Simulation summary

crystal  symmetry  functional  result
ScWP2  P63mc  r2SCAN+rVV10  D_calc 7.35 g/cm³; energy relative to competing phases 137 meV atom⁻¹; crystal binding energy relative to isolated atoms 5.86 eV per atom; electronic density of states at the Fermi level N(EF) 0.04 per eV per atom
CdMnGeO4(110) slab  Pnma  r2SCAN+U+rVV10  γ_surf 1.22 J/m^2